Calculated properties

| formula | space group | system | method | remark | net spin moment of the cell [μB] | largest spin moment on one atom [μB] |
|---|---|---|---|---|---|---|
| Sc₃PdAg₃O₈ | #12 | substitutional Cd impurity at the Ag site (Cd_Ag) (site 2 of 2), on 1 of 6 sublattice sites | PBEsol | doubtful: the moment doesn't fit the electron count, so bands are partly filled on this k-mesh | 0.698 | 0.185 |
| Ba₂HfSe₄ | #11 | substitutional Ta impurity at the Hf site (Ta_Hf), on 1 of 4 sublattice sites | r²SCAN | - | 1 | 0.503 |
| ferroelectric LiNbO₃ | - | substitutional Si impurity at the Li site (Si_Li), 25% Si-doped | PBEsol | - | 2.997 | 0.619 |
| Mn3Al9Si | P63/mmc | Cr substituting for Mn, 1 in 6 | r²SCAN | doubtful: the moment doesn't fit the electron count, so bands are partly filled on this k-mesh | 9.593 | 2.023 |
| α-P3N5 | C2/c | Ge substituting for P (site 1 of 2), 1 in 12 | rev-vdW-DF2 | doubtful: the moment doesn't fit the electron count, so bands are partly filled on this k-mesh | 0.874 | 0.157 |
| RbCuO | I4/mmm | Sr substituting for Rb, 1 in 12 | WC | doubtful | 0.121 | 0.017 |
| B1 ZnO | - | substitutional Ag impurity at the Zn site (Ag_Zn), on 1 of 16 sublattice sites | vdW-DF2 | doubtful | 0.317 | 0.098 |
| Ba₃SrFe₂O₉ | #164 | neutral Fe vacancy (V_Fe), 45-atom supercell | PBEsol | not the ground state | 20 | 2.189 |